Calculated properties

When an O atom (bonded to 1 In and 3 Ga; 2.83 Å from the defect) at interstitial H (charge -1; as H on metal; nearest metals Ga at 1.7 Å, Zn at 1.8 Å, Ga at 2.8 Å, Ga at 3.0 Å and Ga at 3.1 Å) in amorphous In-Ga-Zn oxide (In:Ga:Zn = 1:4:1) is calculated with r²SCAN (remark: such values missed their lab check; a learned potential made the glass; usually not the lowest form at this charge), the quadrupole coupling C_Q of ¹⁷O is 2.39 MHz and the field-gradient asymmetry η is 0.34.
We ran r2SCAN ΔSCF on a Ga atom (neighbours O at 1.86, 1.96, 1.98 and 2.14 Å; H at 1.62 Å; nearest metal Ga at 3.07 Å; 1.62 Å from the defect) at interstitial H (charge -1; as H on metal; nearest metals Ga at 1.6 Å, Ga at 1.9 Å, Ga at 2.9 Å, Ga at 3.0 Å and Ga at 3.4 Å) in Ga2O3 in the amorphous state (remark: not checked against measurements; a learned potential made the glass; usually not the lowest form at this charge; includes a lasting rearrangement of the glass; without the cell's charged background, about 0.2 eV higher per unit of positive charge) and found that its core-level Ga 2p binding-energy shift (relative to its element's mean in the defect-free film) is -0.34 eV.
We ran B3LYP-D4/C-PCM on the first intermediate in the aqueous oxidation of the Si-Si bond of Si(OH)3-SiH2BH3⁻ (a cluster model of boron-doped silicon) by peracetic acid (3 further explicit waters, etchant at 1 mol/L, multistep oxidation; at this point: adduct) and found that its Si-Si distance (bond to the leaving group) is 2.379 Å.
We ran r2SCAN+rVV10 on bare SrO-terminated tetragonal SrTiO3(001) after adsorption of 9.9 HF per nm² (1.21 nm² supercell) (remark: a rebuilt layer, which a real surface needn't reach; from a provisional projection) and found that its mean H-O ICOHP (added H bonded to 1 O) is -9.13 eV and its mean H-O bond order ICOBI (added H bonded to 1 O) is 0.74.
When a pair made of a substitutional Ge impurity at the Zr site and a substitutional Si impurity at the Zr site in baddeleyite (ZrO2) (charge -1, spin 1/2, about C1 symmetry, nucleus: Si with 4 O at 1.65 to 1.71 Å, part of the defect, 3.95 Å from the atom with the most spin) is calculated with HSE (remark: this charge is never the stable one), the net spin on the atom (in its Voronoi cell) is 0.001 electrons and the net p spin on the atom (in its PAW sphere) is 0.001 electrons.
When SiH2Cl2* dissociation to SiHCl2* + H* on the (112) face of Si-terminated tetragonal WSi2 carrying 9.6 CO per nm² (supercell area of 1.24 nm²) is calculated with r2SCAN+rVV10//rev-vdW-DF2 (remark: the same calculation in rev-vdW-DF2 missed its lab check on clean surfaces' barriers; the surface itself rearranges; the layer rearranges into a lower form than its reference; the layer has a lower arrangement that the search missed; counts from the reactant's rearranged layer; the top may be too high, as its layer is in a higher form than the reactant's; the search may have missed a lower arrangement of the layer; may include a further rebuilding of the surface; the layer is metastable; only an estimate, as no saddle converged), the activation barrier from the adsorbed reactant is 1.74 eV.
When Be-doped orthorhombic Pbcn HfO2 with 3.12% of cation sites doped and charge-compensating O vacancies on 1.56% of O sites (0% biaxial strain relative to the polar phase's (001) plane, lowest-energy orientation for this phase, one Hf31BeO63 SQS cell) is calculated with r2SCAN+rVV10 (remark: not checked against measurements), the energy relative to the polar Pca21 film is 83.7 meV per formula unit.
When a shorted capacitor of polar (Pca21) Hf0.5Zr0.5O2 (001) on Ti-ended TiN(111) and under Nb-ended NbN(111) (8 cation planes thick, ordered alloy, rock-salt TiN and rock-salt NbN strained to fit the film, abrupt single-domain model, polarization counted from cubic fluorite) is calculated with r2SCAN+rVV10 (remark: not checked against measurements; an electrode reconstructed; electrons in the film probably pin an interface's barrier), the difference between the polarities in the two interfaces' mean electron barrier (polarized up minus down) is -0.11 eV.
We ran r2SCAN+rVV10 on a short-circuited W(110)/Hf0.5Zr0.5O2(001)/W(110) capacitor with a polar Pca2_1 film (8 cation planes thick, ordered alloy, bcc W strained to fit the film, abrupt single-domain model, polarization counted from cubic fluorite, with Mo in place of the metal of the electrode's first plane at its top interface, polarized away from the top interface, at the interface that the polarization points toward) (remark: not checked against measurements) and found that its areal density of contacts from the film's O to the electrode's W is 8.8 per nm², its shortest length of contacts from the film's O to the electrode's W is 2.02 Å, its mean length of contacts from the film's O to the electrode's W is 2.09 Å, its areal density of contacts from the film's Zr to the electrode's W is 15.1 per nm², its shortest length of contacts from the film's Zr to the electrode's W is 2.82 Å and its mean length of contacts from the film's Zr to the electrode's W is 3.26 Å.
When a pair made of a substitutional N impurity at the O site and a substitutional Y impurity at the Ti site in anatase TiO2 (charge -1, spin 1/2, about C2v symmetry, nucleus: O with 3 Ti at 1.92 to 1.99 Å, 2.7 Å from the atom with the most spin, mean of 4 alike) is calculated with HSE (remark: this charge is never the stable one), the principal ¹⁷O hyperfine value (smallest in size) is -6.06 MHz, the principal ¹⁷O hyperfine value (middle in size) is -6.22 MHz, the principal ¹⁷O hyperfine value (largest in size) is -25.5 MHz and the core-polarization part of the isotropic ¹⁷O hyperfine coupling is 5.31 MHz.
We ran r2SCAN molecular dynamics on one impact of a neutral 50 eV Kr atom on Cl-terminated Si0.5Ge0.5(100)-(2×1) (one Cl per dimer atom) (normal incidence aimed 0.53 Å from Cl and 1.22 Å from Ge, the first 2.0 Å above the top and the second at the top, slab at 0 K, host's highest atom as depth zero with negative values above it) (remark: one trajectory, not a mean) and found that its gain in potential energy (at 0.8 fs) is -0.02 eV, its gain in potential energy (at 6.7 fs) is 0.05 eV, its gain in potential energy (at 12.6 fs) is 0.78 eV, its gain in potential energy (at 18.6 fs) is 5.02 eV, its gain in potential energy (at 25.3 fs) is 16.06 eV and its gain in potential energy (at 26.4 fs) is 17.07 eV.
We ran ωB97M-V/C-PCM//B3LYP-D4 on oxidation of Si(SiH3)2(OH)-H at its Si-H bond by CH3C(O)OOH with added HF in aqueous solution (cluster model of Si) (alternative pathway (not the lowest found), one-step oxidation, +3 explicit H2O, 1 M etchant preassociated) (remark: this method missed its lab check; probably too high, as this functional overestimates saddles with a long O-O bond) and found that its Gibbs energy barrier at 25 °C (largest rise from the reactants or any minimum reached first) is 139.1 kJ/mol.
We ran HSE on interstitial Zr in rutile SnO2 (space group P42/mnm) (in the lowest form on its migration path) (remark: not checked against measurements) and found that its lowest principal value of the elastic dipole (positive if it expands the crystal) (charge +4, Fermi level at the valence band top) is 15.8 eV, its middle principal value of the elastic dipole (positive if it expands the crystal) (charge +4, Fermi level at the valence band top) is 19.8 eV and its highest principal value of the elastic dipole (positive if it expands the crystal) (charge +4, Fermi level at the valence band top) is 30.6 eV.
When a pair made of a substitutional N impurity at the O site and a substitutional Y impurity at the Hf site in zircon-type HfSiO4 (charge 0, spin 1, about Cs symmetry, nucleus: O with 1 Si at 1.63 Å and 2 Hf at 2.13 to 2.29 Å, 2.59 Å from the atom with the most spin, mean of 2 alike) is calculated with HSE, the isotropic ¹⁷O hyperfine coupling a is -8.81 MHz, the axial ¹⁷O hyperfine coupling b (A∥ = a + 2b) is -5.97 MHz, the quadrupole coupling eQVzz/h of ¹⁷O is -2.49 MHz, the field-gradient asymmetry η is 0.78, the net spin on the atom (in its Voronoi cell) is 0.064 electrons and the net s spin on the atom (in its PAW sphere) is 0.003 electrons.
When diffusion of the Si self-interstitial along the coincidence interface of B20 CoSi(001) with Ti-terminated TiN(111) (matched at 6:15 surface cells, rotated by 0°, TiN strained by 1.5% and -2.4%) is calculated with RPBE (remark: the same calculation in r2SCAN missed its lab check; an idealized interface; not relaxed in its magnetic state; the defect's lowest form includes an antisite, and might come apart; the interface was relaxed in a higher electronic state), the migration barrier in the easiest direction minus the bulk's is 0.95 eV.
When wurtzite GaN with In on 8.33% of the cation sites ((0001) film at 0% biaxial strain, one quasi-random Ga44In4N48 cell, uniform polarization reversal through the layered hexagonal structure) is calculated with HSE06 on r2SCAN+rVV10 geometries (remark: not checked against measurements), the switching barrier is 566.5 meV per formula unit.
We ran rev-vdW-DF2 on CHCHCCHCHC* dissociation into CHCHCCHCH* and C* on Rh(100) (remark: not checked against measurements) and found that its reaction energy (each species adsorbed separately) is -0.66 eV.
When Al(MeCp)I2 adsorbed on Al-terminated D023-ZrAl3(110) is calculated with detailed balance with unit sticking on optB88-vdW//rev-vdW-DF2 (remark: the same calculation in rev-vdW-DF2 missed its lab check on binding energies; some starts fell apart, so it may be short-lived), the log10 of the desorption rate constant in s⁻¹ (200 °C) is -8.1, the log10 of the desorption rate constant in s⁻¹ (300 °C) is -3.6 and the log10 of the desorption rate constant in s⁻¹ (400 °C) is -0.4.
When an ordered monolayer of the carboxylic acid C8H8O2 (R-COOH → RCOO* + ½ H2, R = benzyl) on pristine (0001) facet of Ru (3.97 molecules/nm², 2 per cell) is calculated with optB88-vdW on rev-vdW-DF2 geometries (remark: not checked against measurements), the reaction energy per molecule (from the uncoated surface and the gas, negative if favourable) is -2.14 eV.
We ran rev-vdW-DF2//r2SCAN+rVV10 on the ligand transfer F* + HCOOH → HCOO* + HF, which hands HCOO to a top In atom (originally bonded to 3 O and 3 F) on fluorinated (111) surface of cubic bixbyite In2O3, 3.4 F atoms/nm² (1.78 nm² supercell) (remark: not checked against measurements; the reagent may bind far more strongly at the surface's O) and found that its adsorption energy before reaction (negative if bound) is -0.76 eV.
When a surface O atom (bonded to H and 3 Mg, and to Hf of the adsorbate; donating 2 H bonds to O; 0.4 Å above the adsorbate-free surface's top heavy atom) beside intact adsorbed Hf(NMe2)4 on MgO(111) after surface hydroxylation, with 13.1 OH/nm² in bridging positions (coverage = 1.09/nm2) is calculated with PBEsol ΔSCF on r2SCAN+rVV10 geometries (remark: its lab check passed, but had no case like this), the core-level O 1s binding energy (from the vacuum level of the adsorbate-free surface, calibrated to one measured line) is 533.95 eV and the core-level O 1s binding-energy shift (relative to the substrate's own line) is 1.58 eV.
When a pair made of a substitutional Sc impurity at the Hf site and Cu in an interstitial position in m-HfO2 (net spin moment: 1 μB for charge +1, 0 μB for charge 0) is calculated with DD-r2SCAN (remark: the host also self-traps holes; such barriers missed their lab check, and real ones can be far lower), the Marcus capture barrier (hole capture at charge 0) is 0.55 eV.
When a single Cr adatom at an A step (with a square microfacet) of Ir(111) is calculated with transition-state theory on r2SCAN+rVV10 (remark: this method missed its lab check on barriers; the prefactor is assumed, and may be tenfold off), the rate per path of descending the step by exchange (25 °C) is 0.00035 s⁻¹, the rate per path of descending the step by exchange (100 °C) is 0.53 s⁻¹, the rate per path of descending the step by exchange (250 °C) is 2300 s⁻¹ and the rate per path of descending the step by exchange (400 °C) is 230000 s⁻¹.
We ran rev-vdW-DF2//r2SCAN+rVV10 on the reaction H2S(g) → S(surface) + H2(g) on Si–Co–Si-terminated CoSi2(111) dosed from the pristine state to 16.4 adsorbed S per nm² (1.10 nm² supercell) (remark: not checked against measurements; a rebuilt layer, which a real surface needn't reach) and found that its mean reaction energy (from zero up to this coverage) is -0.83 eV.
When N_O in amorphous Ga-Zn oxide (Ga:Zn = 2:1) (average of 7 substituted O sites with 2 Ga and 1 Zn neighbors) is calculated with HSE (remark: a learned potential made the glass; not checked against measurements, and a related check on crystals missed), the transition level above valence band (+1/-1) is 1.80 eV.
We ran ωB97M-V with measured sublimation enthalpies and rev-vdW-DF2's formation energy of the solid on the reaction Ti(N(CH3)2)3Cp(g) + 4 SiH3Cl(g) → TiSi2(s) + CpH(g) + 3 CH3NCH2(g) + 2 SiCl2(g) + 7 H2(g) (remark: this method missed its lab check) and found that its reaction enthalpy at 298 K is 5.58 eV.
When a Zn atom (neighbours O at 1.86, 1.94, 2.05 and 2.12 Å; nearest metal Zn at 2.71 Å; 2.72 Å from the defect) at an O vacancy (charge +2; the missing O was bonded to 2 In, 1 Ga and 1 Zn; nearest metals In at 2.1 Å, Ga at 2.4 Å, In at 2.7 Å, Zn at 2.7 Å and In at 3.5 Å) in amorphous In-Ga-Zn oxide (In:Ga:Zn = 2:1:1) is calculated with r²SCAN (remark: not checked against measurements; a learned potential made the glass; without the cell's charged background, about 0.2 eV higher per unit of positive charge; with the core hole its sign may differ), the initial-state Zn 1s binding-energy shift (relative to its element's mean in the defect-free film) is -0.05 eV and the initial-state Zn 1s binding-energy shift (relative to the same atom without the defect) is 0.41 eV.
We ran ωB97M-V//ωB97X-D3(BJ) on the vapor-phase protonolysis of Al(N(CH3)2)3 with N2H4, yielding Al(N(CH3)2)2(NH2NH) + HN(CH3)2 and found that its Eckart tunneling factor at the highest transition state (100 °C) is 1, its Eckart tunneling factor at the highest transition state (200 °C) is 1, its Eckart tunneling factor at the highest transition state (300 °C) is 1 and its Eckart tunneling factor at the highest transition state (400 °C) is 1.
When the etch step *ZnF + *O + HF(g) + HF(g) → *ZnF-F + *O-H + HF(g), where F is shared with Zn and Zn (HF splitting its H-F bond over ZnF and O, with a second HF as the proton's relay) on wurtzite-structure ZnO(10-10) fluorinated with 11.9 F/nm² (initial-state d(Zn–O) = 1.88, 1.93, 1.99 Å, d(Zn–F) = 2.05 Å, 1.34 nm² surface cell) is calculated with HSE06-D3(BJ)//r2SCAN+rVV10 (remark: the surface is metastable, as it has a lower form), the calculated gap of the thin slab with its surface states (before the step) is 3.03 eV, the highest occupied level of the slab (before the step, relative to vacuum) is -8.91 eV, the lowest unoccupied level of the slab (before the step, relative to vacuum) is -5.89 eV, the calculated gap of the thin slab with its surface states (after the step, with any gaseous product gone) is 2.96 eV, the highest occupied level of the slab (after the step, with any gaseous product gone, relative to vacuum) is -8.60 eV and the lowest unoccupied level of the slab (after the step, with any gaseous product gone, relative to vacuum) is -5.64 eV.
When the etch step (*N)(*O)2Si(OH) + H2O(g) + H2O(g) → (*O)2Si(OH)2 + *NH + H2O(g) (H2O breaking the Si-N back bond, with a second H2O as the proton's relay) on amorphous Si2N2O with 1.7 NH2, 3.4 OH and 3.4 NH per nm² (at the Si that starts bonded to O at 1.62, O at 1.63, O at 1.63 and N at 1.71 Å, whose 1.71 Å bond breaks, 1.18 nm² cell) is calculated with RPBE//r2SCAN+rVV10 (remark: r2SCAN+rVV10 missed its lab check on barriers; a higher saddle may lie on the way; a lower path may exist; its edge-sharing tetrahedra may be unusually reactive; one patch of a glass that a learned potential made; one site of one small amorphous model; the surface is metastable, as it has a lower form), the activation barrier (from the adsorbed state) is 1.93 eV, the transition-state energy (relative to the separated reactants) is 1.42 eV and the reverse barrier (from the adsorbed products) is 1.35 eV.
When an O atom (bonded to 2 In, 1 Ga and 1 Zn; 3.57 Å from the defect) at an O vacancy (charge +2; the missing O was bonded to 2 In, 1 Ga and 1 Zn; nearest metals Zn at 2.2 Å, Ga at 2.3 Å, In at 2.5 Å, In at 2.5 Å and Ga at 3.2 Å) in amorphous multicomponent oxide with In, Ga and Zn cations in a mole ratio of 4:1:1 is calculated with r²SCAN (remark: not checked against measurements; a learned potential made the glass; includes a lasting rearrangement of the glass; without the cell's charged background, about 0.2 eV higher per unit of positive charge; with the core hole its sign may differ), the initial-state O 1s binding-energy shift (relative to its element's mean in the defect-free film) is 0.45 eV and the initial-state O 1s binding-energy shift (relative to the same atom without the defect) is -0.10 eV.
When the gas-phase ligand exchange MgCp2 + AlH3 → MgHCp + AlH2Cp is calculated with PW6B95-D3(BJ)//ωB97X-D3(BJ) (remark: not checked against measurements), the reaction enthalpy at 298 K is 48.0 kJ/mol.